{"compound": "SrThBr6", "system": "S substituting for Br (next to 2 Th) in a sheet, 1 in 24", "method": "r2SCAN meta-GGA", "remark": "doubtful", "ionization energy [eV]": 6.93}
{"compound": "Mo₃V₈Ti", "space_group": "P3m1", "system": "Mn atom occupying a vanadium lattice site (Mn_{V}) (site 1 of 4), 1 out of 24", "method": "MACE-MPA-0 (machine-learned potential)", "substitution energy E_sub [eV]": -0.80}
{"compound": "CsCl-type GaCo", "system": "Li atom occupying a Ga lattice site (Li_{Ga}), 1 out of 16", "method": "r2SCAN meta-GGA", "DOS near EF (about ±0.4 eV) [states/eV per atom]": 0.430}
{"compound": "TiCo5", "space_group": "Cmmm", "system": "(100) surface, 7.0 Å film", "method": "optB88-vdW", "remark": "doubtful", "DOS near EF (about ±0.2 eV) [states/eV per atom]": 1.330, "spin polarisation near the Fermi level [%]": -65.28, "largest on-site spin moment [μB]": 1.665}
{"compound": "AlRu₂Mo", "space_group": "P4/mmm", "system": "(110) surface plane, thickness t = 4.2 Å", "method": "PET-OMat-S (machine-learned potential)", "surface formation energy [J/m^2]": 2.39}
{"compound": "Al₂Zr₅Sb", "space_group": "Fmmm", "system": "neutral Zr-site vacancy (V_{Zr}) (14-fold site), 32-atom cell, μi = μi(pure element)", "method": "MS-PBEl", "ΔEf [eV]": 2.74}
{"compound": "Hf2Sn", "space_group": "I4/mcm", "system": "Ge substituting for Sn, 1 in 8", "method": "r2SCAN meta-GGA", "DOS near EF (about ±0.4 eV) [states/eV per atom]": 0.392}
{"compound": "Ge2SSe", "space_group": "Cm", "system": "neutral S vacancy (site 3 of 4), 48-atom cell, from the pure elements", "method": "DFT (PBEsol)", "ΔEf [eV]": 2.37}
{"compound": "YAsTe", "space_group": "Pnma", "system": "(001) surface, 8.0 Å film", "method": "DFT-LDA", "remark": "doubtful: it includes the strain energy of another functional's geometry", "surface formation energy [J/m^2]": 1.07}
{"compound": "Fe₂Sr₂LiN₃", "space_group": "C2/c", "system": "Co atom occupying a Fe lattice site (Co_{Fe}), 1 out of 8", "method": "HSE06 hybrid DFT", "calculated largest Eg near the Fermi energy [eV]": 1.675, "calculated E_gap (HOMO-LUMO) [eV]": 1.675, "total spin moment per cell [μB]": 1, "largest on-site spin moment [μB]": 3.010}
{"compound": "Cu₄Ag", "space_group": "P4/mmm", "system": "(101) surface plane, thickness t = 10.6 Å", "method": "BEEF-vdW", "electron work function [eV]": 4.57}
{"compound": "Co₃CeB₂", "space_group": "P6/mmm", "method": "r2SCAN meta-GGA", "DOS near EF (about ±0.4 eV) [states/eV per atom]": 0.674}